Simulation summary

- amorphous InZnO_x (In/Zn = 1/2), H atom (of a hydroxyl; nearest O at 0.978 and 1.82 Å; its O has In at 2.12 Å (which has 6 O), In at 2.14 Å (6 O)) at interstitial H (charge +1; as a hydroxyl; nearest metals Zn at 2.3 Å, In at 2.5 Å, In at 2.6 Å, In at 2.8 Å and In at 2.9 Å): HSE06 on r2SCAN geometries (remark: such values missed their lab check, which had only other elements; a learned potential made the glass) C_Q(²H) 0.251 MHz, EFG asymmetry parameter η 0.07
- amorphous In-Ga-Zn-O (In:Ga:Zn = 1:2:1), H atom (of a hydroxyl; nearest O at 0.990 and 1.73 Å; its O has Ga at 1.95 Å (which has 5 O), Zn at 1.97 Å (4 O)) at interstitial H (charge +1; as a hydroxyl; nearest metals Zn at 2.2 Å, Zn at 2.6 Å, Ga at 2.7 Å, Ga at 2.8 Å and In at 2.9 Å): LAK on r2SCAN geometries (remark: such values missed their lab check, which had only other elements; a learned potential made the glass) C_Q(²H) 0.210 MHz, EFG asymmetry parameter η 0.05
- amorphous GaZnO_x (Ga/Zn = 1/1), H atom (of a hydroxyl; nearest O at 0.996 and 1.59 Å; its O has Ga at 1.83 Å (which has 4 O), Zn at 1.95 Å (4 O)) at interstitial H (charge -1; as a hydroxyl; nearest metals Ga at 2.4 Å, Zn at 2.5 Å, Zn at 2.5 Å, Ga at 2.8 Å and Ga at 3.0 Å): r²SCAN (remark: such values missed their lab check, which had only other elements; a learned potential made the glass; metals trap two of the electrons) C_Q(²H) 0.196 MHz, EFG asymmetry parameter η 0.15
- amorphous In-Ga-Zn-O (In:Ga:Zn = 2:3:1), H atom (of a hydroxyl; nearest O at 0.968 and 2.14 Å; its O has Zn at 2.05 Å (which has 4 O), In at 2.16 Å (4 O)) at interstitial H (charge -1; as a hydroxyl; nearest metals Zn at 2.4 Å, Zn at 2.5 Å, In at 2.6 Å, Ga at 2.9 Å and Ga at 3.3 Å): r²SCAN (remark: such values missed their lab check, which had only other elements; a learned potential made the glass; metals trap two of the electrons, and in HSE06 such forms are almost never as stable as charge +1; includes a lasting rearrangement of the glass) C_Q(²H) 0.294 MHz, EFG asymmetry parameter η 0.02
- amorphous GaZnO_x (Ga/Zn = 1/2), H atom (of a hydroxyl; nearest O at 1.005 and 1.72 Å; its O has Ga at 1.94 Å (which has 4 O), Zn at 2.04 Å (4 O), Zn at 2.18 Å (2 O)) at interstitial H (charge -1; as a hydroxyl; nearest metals Ga at 2.5 Å, Zn at 2.6 Å, Zn at 2.7 Å, Zn at 2.8 Å and Ga at 2.8 Å): HSE06 on r2SCAN geometries (remark: such values missed their lab check, which had only other elements; a learned potential made the glass; metals trap two of the electrons, and in HSE06 such forms are almost never as stable as charge +1) C_Q(²H) 0.185 MHz, EFG asymmetry parameter η 0.04
- amorphous InGaO_x (In/Ga = 2/1), H atom (of a hydroxyl; nearest O at 0.980 and 1.84 Å; its O has In at 2.18 Å (which has 4 O), In at 2.23 Å (6 O), In at 2.32 Å (7 O)) at interstitial H (charge -1; as a hydroxyl; nearest metals In at 2.6 Å, In at 2.8 Å, In at 2.8 Å, In at 2.8 Å and Ga at 2.8 Å): HSE06 on r2SCAN geometries (remark: such values missed their lab check, which had only other elements; a learned potential made the glass; metals trap two of the electrons, and in HSE06 such forms are almost never as stable as charge +1; includes a lasting rearrangement of the glass) C_Q(²H) 0.245 MHz, EFG asymmetry parameter η 0.04
- amorphous In-Ga-Zn oxide (In:Ga:Zn = 3:1:1), H atom (neighbours In at 1.89 Å (which has 5 O), In at 2.20 Å (5 O); nearest O at 2.53 and 2.66 Å) at interstitial H (charge -1; as H on metal; nearest metals In at 1.9 Å, In at 2.2 Å, Ga at 2.8 Å, Zn at 2.9 Å and In at 2.9 Å): HSE06 on r2SCAN geometries (remark: such values missed their lab check, which had only other elements; a learned potential made the glass; usually not the lowest form at this charge) C_Q(²H) 0.032 MHz, EFG asymmetry parameter η 0.52
- amorphous In2O3 (a-In2O3), H atom (neighbours In at 1.79 Å (which has 5 O); nearest O at 2.58 and 2.81 Å; H at 2.29 Å) at an O vacancy holding two H (charge 0; as two H on metals; the missing O was bonded to 3 In; nearest metals In at 2.2 Å, In at 2.3 Å, In at 2.4 Å, In at 3.2 Å and In at 3.2 Å): HSE06 on r2SCAN geometries (remark: such values missed their lab check, which had only other elements; a learned potential made the glass) C_Q(²H) 0.053 MHz, EFG asymmetry parameter η 0.17